HSE06 predicts that trigonal Zn<sub>4</sub>S<sub>3</sub>O (P3m1) (+2% equibiaxial strain in (0001)) (remark: doubtful: it includes the strain energy of another functional's geometry) has an energy relative to the unstrained cell of -1.933 meV/atom.

optB88-vdW gives trigonal Se (P3221) (-3.6% biaxial strain in the (0001) plane) an energy relative to the unstrained cell of 7.689 meV/atom and a mean in-plane stress, positive in tension of -1.403 GPa.